Computed values

Within r2SCAN + SOC, C$_{18}$H$_{18}$Cl$_{2}$F$_{4}$N$_{2}$Pd (P$\bar{1}$) is found to have a magnitude of the valence-band spin splitting of 0.00 meV, a spin-splitting parameter α of the valence band of 0.00 eV Å, a magnitude of the conduction-band spin splitting of 0.00 meV and a conduction-band spin-splitting constant α of 0.00 eV Å.
Within r2SCAN shifted to the HSE06 gap, rubidium zinc sulfide (Rb$_{2}$Zn$_{3}$S$_{4}$) (Ibam) is found to have a n$_{a}$(589 nm) of 2.19, an index of refraction along b at a wavelength of 589 nm of 2.18 and a real part of the refractive index for E ∥ c at 589 nm of 2.12.
Within HSE06, MoS$_{2}$Br$_{12}$ (C2/m) is found to have a theoretical E$_{g}$ (direct) of 1.34 eV.
the Ba-In-Al-Sn compound Ba$_{2}$In$_{3}$Al$_{4}$Sn (P$\bar{4}$m2) was studied in r2SCAN, where its plasma energy ħω_p equals 4.52 eV, its √⟨v_F²⟩ equals 9.22 ×10⁵ m/s, its interconnect figure of merit ρλ equals 24.1 ×10⁻¹⁶ Ω m², its lowest plasma frequency ω$_{p}$ equals 1.81 eV, its maximum Drude plasma frequency equals 5.38 eV and its figure of merit ρλ along the optimal transport axis equals 17.2 ×10⁻¹⁶ Ω m².
the Ba-Y-Bi compound Ba$_{2}$YBi$_{2}$ (Ibam) was studied in r2SCAN+rVV10, where its theoretical band gap equals 0.0 eV.
the Ba-Mg-Pt compound BaMg$_{2}$Pt$_{3}$ (P6/mmm) was studied in r2SCAN, where its interband part of Im ε(ω) at a photon energy of 0.5 eV equals 41, its interband part of Im ε(ω) at a photon energy of 0.75 eV equals 24, its interband part of Im ε(ω) at a photon energy of 1 eV equals 18, its interband part of Im ε(ω) at a photon energy of 1.25 eV equals 29, its interband part of Im ε(ω) at a photon energy of 1.5 eV equals 24 and its interband part of Im ε(ω) at a photon energy of 2 eV equals 12.
Within r2SCAN, LiY2MnS5 (Cmc21) is found to have a volume per atom of 19 Å3/atom.
Mg2Pd3O8 (C2/m) was studied in r2SCAN, where its electron mass 14° off the [101] direction equals 0.89 mₑ, its effective electron mass in the b direction equals 1.5 mₑ and its electron mass 21° off the [10$\bar{1}$] direction equals 1.7 mₑ.
KMo$_{2}$O$_{2}$Cl$_{6}$ (C2/m) was studied in r2SCAN+U+rVV10, where its density of states at the Fermi level equals 0.20 per eV per atom.
Within r2SCAN, BePtF6 (R-3) is found to have a hole effective mass in the ab plane of 4.0 mₑ and a hole mass parallel to the c-axis of 2.9 mₑ.
Within r2SCAN shifted to the HSE06 gap, cesium calcium copper hydride (CsCaCuH$_{4}$) (P2$_{1}$/m) is found to have a RI at 589 nm (27° from the c axis) of 2.00, an index of refraction along b at a wavelength of 589 nm of 2.03 and a real part of the refractive index at 589 nm with the electric field 19° off the a axis of 2.03.
Within r2SCAN+rVV10, the Y-Cu-Bi compound Y$_{5}$CuBi$_{3}$ (P$\bar{6}$2m) is found to have a volume per atom of 26 Å3/atom.
Eu$_{3}$WO$_{6}$(BO$_{3}$) (P6$_{3}$) was studied in r2SCAN, where its valence band effective density of states N$_{v}$ at 300 K equals 9.4e+20 per cm³, its spacing between the uppermost valence band and the next one of like spin equals 0.00 eV and its energy distance to the opposite-spin VBM equals 0.41 eV.
Within r2SCAN shifted to the HSE06 gap, nitrate of potash (KNO$_{3}$) (R3m) is found to have an ordinary index n$_{o}$ at 589 nm (E ⊥ c) of 1.64 and a real part of the refractive index for E ∥ c at 589 nm of 1.37. In the lab, KNO3 (Pnma) shows a refractive index of 1.335 (at 589 nm, lower of two listed indices).
SrCu$_{2}$(SeO$_{3}$)$_{2}$Cl$_{2}$ (P2$_{1}$) was studied in r2SCAN, where its hole effective mass along [010] equals 7.4 mₑ and its effective mass of holes at 22° to the a-axis equals 31 mₑ.
Within HSE06, nowackiite (Cu$_{6}$Zn$_{3}$As$_{4}$S$_{12}$) is found to have a theoretical band gap of 1.6 eV.